orthorhombic Mg3Sn5O8 (Cmm2, no. 35), 2D sheet, 2 ML; rev-vdW-DF2; cleavage energy: 0.3 J/m2
rhombohedral ZnPS3 (R-3, no. 148), 2D sheet, 2 ML; HSE06+D3; cleavage energy: 0.2 J/m2